When Fe2Ni9Sn in P4/mmm, no. 123 is calculated with r2SCAN with spin–orbit coupling, the local orbital moment on Fe for spin quantisation along the c axis is 0.052 Bohr magnetons and the Fe orbital moment for magnetization along the a axis is 0.051 Bohr magnetons.

When Co2Rh5Ir2 in C2/m, no. 12 is calculated with DFT-r2SCAN, the absolute value of the nuclear quadrupole coupling constant of iridium is 70.4 MHz and the highest Ir NQR frequency is 35.3 MHz.

When holes in LiLaGe2 in Pnma is calculated with HSE06 with spin–orbit coupling, the (S²σ/τ)_max at room temperature is 0.41 ×10¹⁰ W/(m K² s) and the (S²σ/τ)_max at T = 600 K is 0.42 ×10¹⁰ W/(m K² s).

When P3Te2O12 in R-3, no. 148 is calculated with DFT-r2SCAN, the P–O nearest-neighbor distance is 1.50 angstrom and the Te–O nearest-neighbor distance is 2.00 angstrom.

When interstitial O in orthorhombic SrZrO3 in Pnma, no. 62 (in the growth that favours it most) is calculated with r2SCAN with HSE06 band edges, the formation energy in the +2 charge state with the Fermi level at the valence band maximum is 0.78 eV.

We ran HSE06 with spin–orbit coupling on SnI2 in C2/m, no. 12 and found that its Seebeck coefficient S (undoped, DOS scattering, 900 K) is -852 μV K⁻¹.

When electrons in BaGaAlSe4 in P4/nbm is calculated with HSE06 with spin–orbit coupling, the (S²σ/τ)_max at T = 600 K is 11 ×10¹⁰ W/(m K² s) and the (S²σ/τ)_max at T = 900 K is 22 ×10¹⁰ W/(m K² s).

When Li2CuScO4 in I-4m2, no. 119 is calculated with r2SCAN shifted to the HSE06 gap, the 589 nm absorption coefficient due to k-conserving transitions is 27 per μm.

We ran r2SCAN with spin–orbit coupling on RbSn2VBr8 in P-1, no. 2 and found that its magnetocrystalline anisotropy energy is 0.17 meV per magnetic atom.

We ran r2SCAN with HSE06 band edges on a Cl-for-O substitution in rhombohedral BaBiO3 (in the growth that favours it most) (remark: further charges may be stable) and found that its formation energy in the -1 charge state with the Fermi level at the valence band maximum is 3.34 eV.

We ran r2SCAN with HSE06 band edges on interstitial O in Ca11Al14O32 in C2, no. 5 (in the growth that favours it most) and found that its formation energy in the +1 charge state with the Fermi level at the valence band maximum is 0.79 eV.

When O vacancy in SrBi2Nb2O9 in Cmc21 (site 4a at 0 0.3 0.46, in the growth that favours it most) is calculated with r2SCAN with HSE06 band edges (remark: further charges may be stable), the E_form (EF at midgap) is -0.43 eV.